Computed values

Sr₂NiGe₃ (space group Pmm2) was studied in r2SCAN (remark: metallic, and in good metals electrons carry most of the heat), where its K/G equals 1.56, its longitudinal speed of sound equals 4.55 km/s, its transverse speed of sound equals 2.68 km/s, its average sound velocity equals 2.97 km/s, its Debye temperature T_D equals 308 K and its κ_min equals 0.67 W/mK.
Within r²SCAN+U, Rb₇EuFe₆O₂(PO₄)₈ (space group P1̄) is found to have a K/G of 2.11, a longitudinal speed of sound of 4.70 km/s, a transverse speed of sound of 2.54 km/s, an average sound velocity of 2.83 km/s, a Debye temperature T_D of 343 K and a κ_min of 0.90 W/mK.